DFT results

CClF3 (#36) | OFR2 | calculated band gap 6.96 eV
CoFe3Ni4 (#123), +1.5% shear deformation between [100] and [001] | DFT-PBEsol | density of states within about 0.2 eV of the Fermi level 0.758 states/eV per atom | spin polarisation near the Fermi level -45.19 % | largest spin moment on one atom 2.508 μB | energy relative to the unstrained cell 1.119 meV/atom | shear stress 2.230 GPa
Ti2Co2Ag (#127), same cell size and shape as Hf2Co2Ag | DFT-r2SCAN | elastic constant C33 132.4 GPa | elastic constant C44 42.16 GPa | Poisson's ratio (Hill average) 0.267 | longitudinal speed of sound in a polycrystal 4.349 km/s | transverse speed of sound in a polycrystal 2.451 km/s | elastic Debye temperature 323.5 K
B-Nb2O5 (#15) | DFT-HSE06 | calculated smallest direct gap 4.217 eV [expt.: Nb2O5 (orthorhombic, Pbam): band gap = 3.5 eV]
AgAlGeS4 (#82), ε_[001] = +1%, uniaxial | DFT-r2SCAN | hole mass (harmonic mean over directions) 1.292 m_e | median energy of the optical transitions 6.450 eV | energy relative to the unstrained cell 0.159 meV/atom | uniaxial stress, positive in tension 0.275 GPa
ScPt2Ga7 (#139) | DFT-r2SCAN | lattice constant a 4.207 Å | lattice constant c 19.54 Å | density 8.866 g/cm³ | mean distance to the nearest neighbour 2.604 Å | shortest distance from Pt to its first shell of neighbours 2.510 Å | longest distance from Pt to its first shell of neighbours 2.611 Å
Pu2SOBr2 (#115) | DFT-PBEsol | net moment 1.67 μB per atom
Ag8Sn (#139) | DFT-r2SCAN | volume 18.0 Å³ per atom
TaNbWMo (#215) | DFT-r2SCAN | energy of formation -0.12 eV per atom
Sr2PtPd3Ga4 (#115) | DFT (LDA) (remark: doubtful: it includes the strain energy of another functional's geometry) | energy of formation -0.75 eV per atom
MoRh (#123), -2.4% equibiaxial strain in (001), other strain components zero | DFT-PBEsol | density of states within about 0.2 eV of the Fermi level 0.505 states/eV per atom | mean Fermi velocity 7.618 10⁵ m/s | energy relative to the unstrained cell 37.14 meV/atom | mean in-plane stress, positive in tension -18.49 GPa
FePt3Ni8 (#10) | r2SCAN-L (remark: doubtful: it includes the strain energy of another functional's geometry) | energy of formation -0.09 eV per atom
RuPt3Al4 (P4/mmm) | MACE-MPA-0 (machine-learned potential) | volume 14.2 Å³ per atom
Y3ScIn4O12 (#6) | DFT-PBEsol | lowest optical phonon at the zone centre (negative if imaginary) -103.7 cm⁻¹ | mean electronic relative permittivity 4.734 | long-wavelength refractive index (mean over directions) 2.176
NdS3 (#63), at 2 gigapascals | rev-vdW-DF2 | density of states within about 0.2 eV of the Fermi level 0.700 states/eV per atom | spin polarisation near the Fermi level 75.20 % | largest spin moment on one atom 2.796 μB
LuV2 (P6/mmm), on the lattice of UV2 | DFT-r2SCAN | density of states within about 0.2 eV of the Fermi level 1.121 states/eV per atom | mean Fermi velocity 2.731 10⁵ m/s